Calculated properties

Al₂SbAs (space group P-4m2), Taᵢ center, an ordered alloy | r²SCAN+rVV10 with HSE06 band edges (remark: a lower state may be missing) | highest stable charge: 2 e | lowest stable charge: 0.00 e
Cl adsorbed on clean Ir(100), coverage 3.4 nm⁻², reaction HCl(g) → Cl(surface) + 1/2 H2(g), 1.18 nm² cell | r²SCAN+rVV10 (remark: this method missed its lab check) | mean reaction energy (from zero up to this coverage): -1.38 eV
vitreous LaAlO₃, one Kr atom, at one cell's bottleneck, in a ring of 5 Al and 5 O atoms, centred 1.62 Å from the nearest atom of the undisturbed glass, closest contact Kr to O 2.56 Å | r²SCAN+rVV10 (remark: not checked against measurements; a learned potential made the glass; bonds of the glass change; a lower path may be missing; the energy may include a settling of the glass) | barrier to diffusion (highest point of the easiest path through the glass, relative to the lowest site): 3.58 eV
a single Si adatom on Ta(100) | GGA-PBEsol (remark: not checked against measurements) | adsorption energy from the free atom (negative if bound): -7.037 eV
sphalerite ZnTe, Feᵢ center | r²SCAN+rVV10 (remark: a lower state may be missing) | unpaired electrons (charge +2): 4 | unpaired electrons (charge +1): 3 | local moment on the Fe atom (charge +2, in its PAW sphere): 3.37 μB | local moment on the Fe atom (charge +1, in its PAW sphere): 2.86 μB
(Mg, Ta) co-doped monoclinic Hf₀.₅Zr₀.₅O₂ (P21/c) with 3.12% Mg and 6.25% Ta on the cation sites, stress-free, one quasi-random Zr15Hf14Ta2MgO64 cell | r²SCAN (remark: not checked against measurements) | energy relative to the polar Pca21 phase: -54.6 meV per formula unit
(0001) face of alpha-quartz SiO₂ bearing 9.7 geminal silanols per square nanometer, etch step (*O)SiF3 + SF4(g) → *OSF3 + SiF4(g) (SF4 breaking the last Si-O back bond; once the site has reacted with 1 HF), 1.44 nm² cell | r²SCAN+rVV10 | zero-point correction to the adsorption energy before reaction: 0.02 eV | zero-point correction to the reaction energy (from the separated reactants to the separated products): 0.00 eV
diamond cubic Si, Sn_Si-Coᵢ pair, charge +1, spin 1, about C2v symmetry, nucleus: Si with 4 Si at 2.36 to 2.39 Å and 1 Co at 2.70 Å, 2.7 Å from the atom with the most spin | r²SCAN on HSE06 geometries (remark: the isotropic part lacks core polarization) | isotropic ²⁹Si hyperfine coupling a: -4.78 MHz | axial ²⁹Si hyperfine coupling b (A∥ = a + 2b): 0.95 MHz